crystal	space group	case	method	remark	result
MgIn2SnN4	I-42m	-	r²SCAN	-	formation energy -0.28 eV/atom
CaHfN2	I-42d	-	PBEsol	-	harmonic mean of the directional hole effective masses 1.223 m₀; GH 26.97 GPa; E_VRH 73.08 GPa; elastic constant C11 204.6 GPa; elastic constant C12 75.53 GPa
Ta4MoPd	P4/mmm	-	MACE-MPA-0 (machine-learned potential)	without LO-TO splitting	highest phonon wavenumber at q = 0 (without LO–TO splitting) 195 1/cm
CdHgZn2Se4	Amm2	-	PBEsol	-	bulk modulus B 58 GPa
TiSnTe4	P3m1	-0.75% biaxial strain in the (0001) plane	r2SCAN+rVV10	-	density of states N(E) averaged over approximately EF ± 0.2 eV 0.415 states/eV per atom; strain energy 0.824 meV atom⁻¹; mean in-plane stress σ∥ (positive = tensile) -0.551 GPa
Ca2Hf3O8	C2/m	-	r²SCAN	-	mean Ca–neighbor distance (6 nearest neighbors) 2.408 Å
In2BiSbTe4	P2/m	-	LDA	-	frequency of the lowest Γ-point optical mode (negative values denote imaginary frequencies) 35.60 1/cm
ScGe2TaO8	I-4m2	-	r²SCAN	-	harmonic mean of the directional hole effective masses 2.745 m₀
2H-tungsten ditelluride	P6_3/mmc	uniaxial strain ε = +2% along [0001]	rev-vdW-DF2	-	strain energy 1.208 meV atom⁻¹; tension-positive uniaxial stress 0.768 GPa
D03 Fe3Ga	Fm-3m	at 6 GPa	HISS	doubtful: the result may have an error that comes from the set-up or the analysis; without LO-TO splitting	highest phonon wavenumber at q = 0 (without LO–TO splitting) 221 1/cm
Nb8V	I4/mmm	-	HSE06	-	average volume per atom 17.3 A^3/atom
AuInSn	P4_2/mmc	-	HSE06	-	formation energy -0.17 eV/atom
MgS2	Pa-3	-	r²SCAN	-	average ε∞ 5.139; zero-frequency electronic refractive index (directional average) 2.267; signed birefringence (nε − nω) 0.000
TlSbF4	C2	-2% equibiaxial strain in (001)	TASK	-	theoretical direct band gap 5.948 eV
ordered Ge0.8Si0.2	I4/mmm	-	r²SCAN	-	average volume per atom 18.8 A^3/atom
Nb2Ge	P4/nmm	-	PET-MAD-S 1.6 (machine-learned potential)	without LO-TO splitting	highest phonon wavenumber at q = 0 (without LO–TO splitting) 292 1/cm
ScGa2AlN4	Cmmm	+2% equibiaxial strain in (010)	PBEsol	-	strain energy 7.811 meV atom⁻¹; mean in-plane stress σ∥ (positive = tensile) 6.561 GPa
Ag4Al3	Immm	-	r2SCAN+D3(BJ)	-	density of states N(E) averaged over approximately EF ± 0.4 eV 0.231 states/eV per atom
SnBiF5	C2/c	-	r²SCAN	doubtful	electron band mass 0.58 m₀
GaAl3N3As	Cm	at 8 GPa	MVS	-	density of states N(E) averaged over approximately EF ± 0.2 eV 0.039 states/eV per atom
RbCdYBr5Cl	P1	+2% uniaxial strain along [001]	r²SCAN	-	a-axis lattice constant 7.082 Å; unit-cell parameter b 7.113 Å; unit-cell edge length c 7.659 Å; density 3.554 g/cm^3; average nearest-neighbor distance 2.794 Å; shortest Y nearest-neighbour distance 2.631 Å
ordered Zr2Sn0.5Ge0.5	Imma	-	PBEsol	-	frequency of the lowest Γ-point optical mode (negative values denote imaginary frequencies) 70.97 1/cm
PbZnSeTe	P3m1	keeping the CdZnSeTe lattice	PBEsol	-	frequency of the lowest Γ-point optical mode (negative values denote imaginary frequencies) -35.59 1/cm
ordered SnS1.5Te0.5	P-3m1	+1% equibiaxial strain in (0001)	rev-vdW-DF2	-	strain energy 1.580 meV atom⁻¹; mean in-plane stress σ∥ (positive = tensile) 0.957 GPa
Sc2HfGaC	P4/mmm	-	PBEsol	-	frequency of the lowest Γ-point optical mode (negative values denote imaginary frequencies) 118.7 1/cm
V2CuS4	Imm2	-	HSE06	-	density of states N(E) averaged over approximately EF ± 0.2 eV 0.468 states/eV per atom
Pd2AuZn3	P4/mmm	at 5 GPa	PBEsol	-	frequency of the lowest Γ-point optical mode (negative values denote imaginary frequencies) 68.22 1/cm
Zr4LiAg	P4/mmm	-	PET-OMat-S (machine-learned potential)	-	average volume per atom 21.4 A^3/atom
K2NaNbO4	I-4	-	PBEsol	doubtful	harmonic mean of the directional hole effective masses 4.250 m₀
Co5NiAl2	I4/mmm	-	r2SCAN+rVV10	doubtful: the cell and its end members may not have kept one structure	energy relative to the composition-weighted average of Ni3Al and Co3Al in their Pm-3m forms 8.906 meV atom⁻¹
NbPt2Al	P4/mmm	-	LDA	-	average volume per atom 14.8 A^3/atom
Cs2LiWF6	Fm-3m	-	PBEsol	-	average volume per atom 15.7 A^3/atom